Calculated properties

| Formula | Symmetry | System | Method | Remark | Average electron effective mass [m_e] |
|---|---|---|---|---|---|
| indium(I) iodide (InI) | No. 63 | uniaxially strained by +0.8% along [010] | GGA-PBEsol | - | 0.18 |
| Zr2PbBaO6 | No. 123 | +3% [110] uniaxial strain, lateral dimensions fixed | GGA-PBE | - | 0.46 |
| matlockite-type SrFCl | No. 129 | +1.2% (001) biaxial strain | GGA-PBEsol | - | 0.55 |
| MoSSe | No. 8 | +1.5% (100) biaxial strain | PBE+D3(BJ) | - | 0.68 |
| AlInO3 | No. 146 | - | GGA-PBE | - | 0.30 |
| RbAgI2 | P-3m1 | - | GGA-PBEsol | - | 0.23 |
| GeSi5N8 | No. 6 | +2% [010] uniaxial strain, lateral dimensions fixed | GGA-PBEsol | - | 0.48 |
| Ga6Te2Se3S | No. 8 | - | r2SCAN+D3(BJ) | - | 0.20 |
| AlAgK2Cl6 | No. 225 | -0.8% (001) biaxial strain | DFT-LDA | - | 0.30 |
| BST50 (BaSrTi2O6) | No. 8 | +1.6% (010) biaxial strain | GGA-PBEsol | - | 0.91 |
| Cd3Br4Cl2 | No. 2 | -3.6% biaxial strain parallel to (100), zero out-of-plane strain | r²SCAN | - | 0.29 |
| AlScYLaO6 | No. 146 | - | SCAN | - | 1.89 |
| Cu2Na2TeO6 | No. 12 | uniaxially strained by +1.5% along [001] | GGA-PBEsol | doubtful | 5.03 |
| Li6O2ClBr | P4/mmm | -2% biaxial strain in the (001) plane | DFT-LDA | - | 0.40 |
| TiZrLi4Si2O10 | No. 99 | +1.2% (001) biaxial strain | GGA-PBEsol | - | 1.93 |
| NaAgClBr | No. 156 | - | GGA-PBE | - | 0.35 |